Relaxed structures from a DFT study of Cu on Ga's site at the perfect basal screw dislocation in GaN (P63mc)

They can include metastable forms and reference structures, such as a clean host or a free molecule. Learned potentials proposed many of the starting structures, and made any amorphous part.

The defect in the dipole's cell (CuGa287N288), relaxed in r2SCAN with forces of up to 0.10 eV/Å left:
576
Lattice="16.6421 -15.5336 1.5917 16.5744 15.5336 -1.592 0 0 12.7345" pbc="T T T"
N 23.268 7.443 -0.68
Ga 10.365 8.079 -0.633
N 12.207 7.449 -0.477
Ga 21.432 8.092 -0.513
N 21.436 10.045 -0.493
Ga 12.215 10.653 -0.49
N 21.427 4.879 -0.407
Ga 12.219 5.498 -0.42
N 17.738 7.458 -0.407
Ga 15.898 8.09 -0.4
N 15.9 10.04 -0.402
Ga 17.739 10.68 -0.396
Ga 21.401 2.929 -0.254
N 15.904 4.864 -0.316
Ga 17.74 5.508 -0.325
N 17.735 12.63 -0.32
Ga 15.896 13.264 -0.295
N 12.204 2.261 -0.186
N 17.725 2.275 -0.141
Ga 15.893 2.914 -0.149
N 15.93 -0.318 0.133
Ga 17.76 0.328 0.106
N 21.43 -0.32 0.176
Ga 12.242 0.316 0.179
Ga 23.234 0.352 0.229
N 3.859 2.275 0.211
Ga 29.726 2.898 0.219
N 17.77 -2.902 0.317
Ga 15.931 -2.268 0.296
N 12.246 -2.921 0.39
Ga 21.459 -2.269 0.401
N 10.431 -0.325 0.378
N 25.996 2.22 0.376
Ga 10.414 -2.27 0.534
Ga 23.308 -4.846 0.643
N 23.296 -2.891 0.607
Ga 7.609 2.904 0.562
N 7.612 4.854 0.61
N 10.404 -5.505 0.66
Ga 26.049 5.468 0.653
N 27.012 -5.502 0.931
Ga 6.701 -4.849 0.943
N 9.43 7.443 0.946
Ga 24.203 8.08 0.891
N 6.691 -2.893 0.968
Ga 27.021 -2.325 1.037
Ga 24.21 2.89 1.043
N 24.215 4.845 0.988
Ga 9.443 5.49 0.962
N 20.5 7.462 1.093
Ga 13.135 8.084 1.124
N 13.14 10.032 1.111
Ga 20.505 10.68 1.116
N 28.861 -2.938 1.206
Ga 4.854 -2.271 1.178
N 27.01 -0.414 1.225
N 9.392 2.247 1.241
N 13.147 4.859 1.196
Ga 20.501 5.513 1.187
N 14.976 7.452 1.192
Ga 18.661 8.095 1.178
N 18.664 10.046 1.188
Ga 14.977 10.673 1.192
Ga 6.645 0.351 1.32
N 18.664 4.872 1.272
Ga 14.982 5.501 1.262
N 14.979 12.622 1.282
Ga 18.659 13.268 1.281
N 4.838 -0.319 1.394
N 20.474 2.277 1.38
Ga 13.136 2.911 1.396
Ga 18.649 2.921 1.429
N 32.537 -0.32 1.462
Ga 1.148 0.329 1.485
Ga 28.813 0.298 1.46
N 14.969 2.27 1.458
N 14.99 -13.267 1.738
N 18.693 -0.313 1.723
Ga 15.002 0.321 1.707
Ga 20.521 0.341 1.733
Ga 18.678 -12.611 1.758
N 13.177 -0.324 1.786
N 28.793 2.242 1.805
Ga 4.794 2.927 1.842
N 18.697 -10.661 1.916
Ga 15.007 -10.036 1.931
N 15.009 -2.911 1.904
Ga 18.695 -2.264 1.9
N 24.292 -0.274 1.889
N 13.172 -10.686 2.005
Ga 20.534 -10.019 2
N 15.005 -8.085 1.998
Ga 18.695 -7.437 2.008
N 18.7 -5.487 1.996
Ga 15.008 -4.861 1.994
N 20.534 -2.896 1.999
Ga 13.171 -2.274 1.954
Ga 9.446 0.318 1.96
N 6.59 2.243 2.026
Ga 26.95 2.831 2.007
N 20.535 -8.07 2.093
Ga 13.164 -7.455 2.07
N 13.171 -5.505 2.08
Ga 20.54 -4.849 2.065
N 9.465 -8.107 2.248
N 9.463 -2.908 2.168
Ga 24.267 -2.227 2.189
N 26.979 4.804 2.211
Ga 6.663 5.492 2.191
Ga 24.234 -7.448 2.295
N 24.241 -5.494 2.256
Ga 9.472 -4.859 2.263
N 7.635 -5.496 2.512
Ga 26.077 -4.865 2.511
Ga 7.641 -2.257 2.549
N 23.268 7.443 2.503
N 26.067 -2.916 2.596
N 10.387 4.851 2.594
Ga 23.271 5.488 2.591
Ga 10.366 8.084 2.552
N 12.206 7.449 2.707
Ga 21.432 8.092 2.67
N 21.436 10.045 2.691
Ga 12.207 10.676 2.692
N 3.922 -2.901 2.769
Ga 29.785 -2.276 2.824
N 7.688 -0.312 2.759
Cu 26.062 0.318 2.815
N 23.212 2.262 2.755
Ga 10.377 2.907 2.831
N 21.428 4.878 2.777
Ga 12.219 5.499 2.764
N 17.738 7.458 2.776
Ga 15.898 8.091 2.784
N 15.901 10.041 2.782
Ga 17.739 10.681 2.788
Ga 21.409 2.927 2.932
N 15.905 4.865 2.868
Ga 17.741 5.508 2.858
N 17.736 12.631 2.865
Ga 15.898 13.267 2.89
N 29.797 -0.328 3.003
Ga 3.902 0.34 3.035
N 12.204 2.262 2.997
N 17.726 2.275 3.042
Ga 15.894 2.915 3.034
N 2.078 -0.315 3.051
Ga 31.616 0.323 3.071
N 17.755 -13.259 3.327
Ga 15.922 -12.619 3.34
N 15.933 -0.318 3.316
Ga 17.763 0.329 3.288
N 21.491 -0.306 3.361
Ga 12.242 0.316 3.363
Ga 23.324 0.369 3.407
N 3.86 2.276 3.394
Ga 29.74 2.914 3.396
N 15.937 -10.67 3.507
Ga 17.772 -10.024 3.513
N 17.771 -2.902 3.5
Ga 15.932 -2.268 3.479
N 21.463 -10.655 3.592
Ga 12.235 -10.054 3.619
N 17.771 -8.074 3.593
Ga 15.93 -7.444 3.587
N 15.935 -5.493 3.587
Ga 17.774 -4.852 3.578
N 12.246 -2.921 3.573
Ga 21.477 -2.257 3.583
N 10.431 -0.325 3.561
N 12.233 -8.098 3.669
Ga 21.468 -7.436 3.698
N 21.476 -5.481 3.672
Ga 12.243 -4.868 3.676
Ga 10.414 -2.27 3.718
N 25.967 2.24 3.652
Ga 7.609 2.904 3.745
Ga 10.396 -7.455 3.822
N 10.404 -5.503 3.842
Ga 23.315 -4.832 3.822
N 23.316 -2.871 3.78
N 7.612 4.854 3.792
Ga 26.045 5.483 3.833
N 23.303 -8.087 3.867
N 27.014 -5.498 4.114
Ga 6.701 -4.849 4.125
Ga 9.443 5.492 4.144
N 9.43 7.446 4.129
Ga 24.201 8.084 4.074
N 6.691 -2.894 4.151
Ga 27.02 -2.227 4.2
N 24.211 4.864 4.18
Ga 24.2 2.912 4.253
N 20.5 7.463 4.277
Ga 13.134 8.09 4.304
N 13.136 10.04 4.288
Ga 20.505 10.681 4.299
N 28.847 -2.907 4.384
Ga 4.854 -2.27 4.361
N 27.098 -0.265 4.386
N 9.392 2.248 4.425
N 13.146 4.859 4.38
Ga 14.981 5.503 4.446
Ga 20.501 5.514 4.37
N 14.974 7.454 4.375
Ga 18.661 8.096 4.361
N 18.664 10.046 4.372
Ga 14.975 10.676 4.374
Ga 6.645 0.351 4.504
N 18.664 4.872 4.456
N 14.974 12.626 4.464
Ga 18.659 13.269 4.465
N 4.838 -0.319 4.578
N 32.54 -0.317 4.648
Ga 28.892 0.342 4.617
N 14.969 2.27 4.64
N 20.475 2.277 4.562
Ga 13.136 2.912 4.579
Ga 18.65 2.921 4.611
Ga 1.151 0.33 4.67
N 14.999 -13.263 4.918
Ga 18.679 -12.611 4.94
N 18.703 -0.313 4.9
Ga 15.003 0.321 4.889
Ga 20.534 0.341 4.905
N 13.178 -0.324 4.969
N 28.823 2.279 4.988
Ga 4.794 2.928 5.025
N 18.698 -10.66 5.098
Ga 15.013 -10.031 5.111
N 15.01 -2.91 5.087
Ga 13.172 -2.273 5.138
Ga 18.701 -2.263 5.08
Ga 9.446 0.318 5.144
N 13.178 -10.674 5.183
Ga 20.534 -10.018 5.182
N 15.007 -8.081 5.18
Ga 13.165 -7.452 5.249
Ga 18.696 -7.436 5.191
N 18.702 -5.486 5.178
Ga 15.009 -4.86 5.176
Ga 20.543 -4.849 5.246
N 20.541 -2.896 5.176
N 24.314 -0.299 5.179
N 6.59 2.244 5.209
Ga 26.99 2.92 5.183
N 20.536 -8.069 5.274
N 13.171 -5.503 5.261
N 9.464 -8.095 5.429
N 24.248 -5.48 5.438
Ga 9.472 -4.858 5.447
N 9.463 -2.907 5.351
Ga 24.256 -2.24 5.392
N 26.996 4.862 5.39
Ga 6.663 5.493 5.373
Ga 24.238 -7.439 5.477
N 7.634 -5.494 5.696
Ga 26.086 -4.837 5.685
Ga 7.641 -2.256 5.732
N 23.267 7.45 5.689
Ga 10.364 8.09 5.732
N 26.085 -2.875 5.765
N 10.387 4.851 5.776
Ga 23.267 5.498 5.78
N 7.687 -0.312 5.943
N 23.197 2.251 5.947
Ga 12.218 5.502 5.946
N 12.204 7.453 5.888
Ga 21.43 8.095 5.854
N 21.435 10.047 5.875
Ga 12.21 10.673 5.875
N 3.922 -2.9 5.953
Ga 29.779 -2.267 6.005
Ga 26.061 0.351 5.976
Ga 10.377 2.907 6.014
N 21.427 4.88 5.963
Ga 17.74 5.509 6.041
N 17.737 7.459 5.959
Ga 15.897 8.092 5.967
N 15.899 10.042 5.965
Ga 17.738 10.681 5.972
N 17.734 12.632 6.048
Ga 21.4 2.929 6.121
N 15.904 4.865 6.051
Ga 15.895 13.266 6.074
N 2.078 -0.315 6.238
N 29.8 -0.32 6.193
Ga 3.902 0.34 6.219
N 12.204 2.261 6.18
N 17.726 2.274 6.224
Ga 15.894 2.915 6.217
Ga 31.621 0.325 6.263
N 17.758 -13.258 6.51
Ga 15.926 -12.616 6.524
N 15.934 -0.318 6.497
Ga 12.241 0.316 6.545
Ga 17.765 0.328 6.466
N 21.454 -0.316 6.554
Ga 23.261 0.353 6.62
N 3.861 2.276 6.578
Ga 29.752 2.92 6.585
N 15.937 -10.667 6.69
Ga 17.774 -10.024 6.696
N 17.773 -2.902 6.68
Ga 15.933 -2.268 6.661
N 10.431 -0.325 6.744
N 21.463 -10.655 6.775
Ga 12.254 -10.032 6.802
N 17.772 -8.074 6.776
Ga 15.931 -7.442 6.77
N 15.936 -5.492 6.77
Ga 17.775 -4.852 6.76
N 12.247 -2.92 6.756
Ga 21.468 -2.267 6.77
N 25.999 2.256 6.761
N 12.24 -8.083 6.852
Ga 21.466 -7.439 6.88
N 21.473 -5.486 6.854
Ga 12.244 -4.868 6.859
Ga 10.414 -2.27 6.901
Ga 7.609 2.904 6.928
N 23.304 -8.086 7.047
Ga 10.398 -7.452 7.005
N 10.404 -5.5 7.026
Ga 23.312 -4.843 7.009
N 23.306 -2.888 6.973
N 7.612 4.854 6.975
Ga 26.048 5.495 7.018
N 27.011 -5.489 7.293
Ga 6.7 -4.847 7.309
N 6.69 -2.892 7.335
Ga 9.443 5.491 7.327
N 9.43 7.444 7.31
Ga 24.201 8.089 7.259
Ga 27.024 -2.257 7.414
Ga 24.215 2.908 7.416
N 24.217 4.859 7.36
Ga 4.854 -2.27 7.545
N 20.499 7.464 7.461
Ga 13.134 8.087 7.487
Ga 18.66 8.096 7.545
N 13.137 10.036 7.472
Ga 20.504 10.681 7.483
N 28.854 -2.914 7.569
N 27.041 -0.315 7.573
N 9.392 2.248 7.608
N 13.146 4.859 7.561
N 18.662 4.873 7.639
Ga 14.981 5.503 7.629
Ga 20.499 5.515 7.555
N 14.974 7.453 7.558
N 18.663 10.047 7.555
Ga 14.974 10.675 7.558
N 14.972 12.625 7.649
Ga 18.657 13.268 7.649
Ga 6.644 0.351 7.689
N 20.467 2.276 7.748
N 4.837 -0.318 7.763
N 32.539 -0.318 7.838
Ga 28.85 0.323 7.792
N 14.968 2.27 7.823
Ga 13.135 2.911 7.761
Ga 18.645 2.922 7.796
Ga 1.15 0.329 7.857
N 15.009 -13.261 8.105
Ga 18.679 -12.611 8.125
N 18.688 -0.315 8.086
Ga 15.002 0.321 8.071
Ga 20.512 0.34 8.096
N 13.178 -0.324 8.152
N 28.814 2.266 8.163
Ga 4.793 2.926 8.21
N 18.697 -10.66 8.283
Ga 15.018 -10.028 8.297
N 15.011 -2.91 8.269
Ga 13.172 -2.273 8.32
Ga 18.694 -2.265 8.265
Ga 9.446 0.318 8.327
Ga 26.986 2.91 8.344
N 13.183 -10.669 8.371
Ga 20.534 -10.02 8.366
N 15.01 -8.079 8.364
Ga 13.169 -7.447 8.436
Ga 18.695 -7.438 8.374
N 13.173 -5.499 8.446
N 18.699 -5.488 8.362
Ga 15.01 -4.859 8.36
Ga 20.54 -4.853 8.43
N 20.533 -2.901 8.361
N 24.296 -0.309 8.365
N 6.589 2.244 8.393
N 20.535 -8.071 8.457
N 9.464 -2.906 8.535
N 9.463 -8.087 8.613
N 24.243 -5.492 8.624
Ga 9.473 -4.857 8.63
Ga 24.249 -2.252 8.579
N 26.995 4.854 8.568
Ga 6.662 5.489 8.557
Ga 24.235 -7.447 8.661
N 7.634 -5.49 8.88
Ga 26.08 -4.853 8.874
Ga 7.641 -2.256 8.916
N 23.267 7.447 8.871
Ga 10.365 8.08 8.916
N 26.072 -2.902 8.962
N 10.387 4.85 8.96
Ga 23.269 5.493 8.96
Ga 21.43 8.094 9.038
N 3.92 -2.9 9.137
N 7.688 -0.312 9.127
N 23.197 2.246 9.12
N 21.427 4.879 9.145
Ga 12.219 5.498 9.13
N 12.206 7.448 9.072
N 17.737 7.459 9.143
N 15.899 10.041 9.148
N 21.435 10.047 9.058
Ga 12.209 10.665 9.06
Ga 29.776 -2.272 9.191
Ga 26.047 0.321 9.186
Ga 10.377 2.906 9.197
N 15.903 4.864 9.234
Ga 17.739 5.509 9.225
Ga 15.897 8.091 9.15
Ga 17.738 10.681 9.155
N 17.732 12.632 9.232
Ga 21.401 2.928 9.3
Ga 15.892 13.266 9.257
N 2.075 -0.315 9.424
N 29.778 -0.323 9.372
Ga 3.9 0.34 9.405
Ga 31.604 0.323 9.445
N 12.204 2.262 9.364
N 17.722 2.275 9.409
Ga 15.891 2.914 9.401
N 17.759 -13.258 9.696
Ga 15.928 -12.617 9.711
N 15.928 -0.319 9.681
N 21.442 -0.319 9.736
Ga 12.242 0.316 9.729
Ga 17.755 0.328 9.652
Ga 15.93 -2.268 9.845
Ga 23.25 0.349 9.805
N 3.859 2.275 9.763
Ga 29.741 2.91 9.766
N 15.939 -10.668 9.876
Ga 17.774 -10.024 9.882
Ga 17.773 -4.854 9.945
N 12.247 -2.919 9.94
N 17.77 -2.903 9.865
N 10.431 -0.325 9.928
N 25.997 2.244 9.925
N 21.461 -10.657 9.96
Ga 12.252 -10.033 9.986
N 12.24 -8.083 10.036
N 17.772 -8.075 9.96
Ga 15.932 -7.442 9.956
N 15.934 -5.493 9.954
N 21.468 -5.491 10.039
Ga 12.245 -4.867 10.044
Ga 21.46 -2.27 9.954
Ga 21.464 -7.443 10.064
Ga 10.414 -2.27 10.085
Ga 7.609 2.903 10.112
N 23.301 -8.091 10.231
Ga 10.399 -7.451 10.191
N 10.405 -5.499 10.21
Ga 23.306 -4.85 10.192
N 23.295 -2.897 10.156
N 7.611 4.853 10.16
Ga 26.049 5.487 10.199
Ga 24.202 8.086 10.442
N 27.012 -5.503 10.478
Ga 6.7 -4.847 10.494
N 6.69 -2.892 10.519
N 24.218 4.853 10.54
Ga 9.442 5.489 10.512
N 9.429 7.442 10.495
Ga 27.018 -2.273 10.602
Ga 24.212 2.902 10.589
N 20.5 7.463 10.644
Ga 4.854 -2.27 10.729
N 13.146 4.858 10.746
Ga 20.499 5.514 10.738
N 14.975 7.451 10.742
Ga 13.135 8.082 10.671
Ga 18.66 8.096 10.728
N 13.139 10.029 10.655
N 18.663 10.046 10.738
Ga 14.975 10.673 10.742
Ga 20.504 10.68 10.667
N 28.851 -2.922 10.755
N 27.028 -0.331 10.78
N 9.392 2.247 10.792
N 18.662 4.873 10.822
Ga 14.982 5.501 10.813
N 14.972 12.624 10.832
Ga 18.658 13.268 10.831
N 4.838 -0.319 10.946
Ga 6.645 0.35 10.872
N 20.466 2.276 10.93
Ga 13.135 2.911 10.946
N 32.524 -0.318 11.023
Ga 1.141 0.328 11.041
Ga 28.836 0.314 10.98
N 14.968 2.27 11.008
Ga 18.644 2.922 10.979
N 15.001 -13.263 11.287
Ga 18.678 -12.612 11.311
N 13.177 -0.324 11.337
N 18.68 -0.316 11.269
Ga 15.002 0.321 11.258
Ga 20.502 0.34 11.277
N 28.806 2.256 11.345
Ga 18.691 -2.266 11.449
Ga 4.794 2.926 11.394
N 18.696 -10.661 11.468
Ga 15.014 -10.032 11.482
N 15.008 -8.082 11.548
N 18.697 -5.489 11.547
Ga 15.01 -4.86 11.545
N 15.01 -2.91 11.455
N 20.528 -2.903 11.546
Ga 13.171 -2.274 11.506
N 24.282 -0.316 11.527
Ga 9.446 0.318 11.511
Ga 26.977 2.894 11.526
N 13.179 -10.676 11.553
Ga 20.533 -10.021 11.551
N 20.534 -8.072 11.643
Ga 13.167 -7.45 11.621
Ga 18.694 -7.439 11.56
N 13.172 -5.501 11.631
Ga 20.538 -4.855 11.614
N 6.59 2.243 11.577
N 9.464 -2.908 11.719
Ga 6.662 5.489 11.742
N 9.464 -8.093 11.796
Ga 24.233 -7.452 11.845
N 24.237 -5.499 11.808
Ga 9.472 -4.858 11.815
Ga 24.241 -2.258 11.756
N 26.991 4.84 11.751
N 7.634 -5.493 12.063
Ga 26.075 -4.871 12.055
N 26.061 -2.926 12.14
Ga 7.641 -2.256 12.1
N 10.387 4.85 12.145
Ga 23.271 5.488 12.142
N 3.921 -2.901 12.32
N 7.688 -0.312 12.311
N 23.197 2.248 12.297
Ga 29.774 -2.279 12.376
Ga 26.019 0.296 12.397
Ga 10.377 2.906 12.381
N 2.076 -0.316 12.603
N 29.755 -0.33 12.568
Ga 3.901 0.34 12.586
Ga 31.59 0.319 12.634
N 17.753 -13.259 12.88
Ga 15.919 -12.621 12.896
N 15.935 -10.671 13.061
N 21.462 -10.657 13.144
Ga 17.771 -10.026 13.066
N 17.771 -8.076 13.145
Ga 15.93 -7.444 13.14
N 15.934 -5.494 13.139
Ga 17.773 -4.853 13.13
Ga 12.248 -10.043 13.17
N 12.238 -8.091 13.219
Ga 21.465 -7.44 13.249
N 21.469 -5.487 13.224
Ga 12.243 -4.869 13.228
N 23.301 -8.091 13.418
Ga 10.397 -7.458 13.376
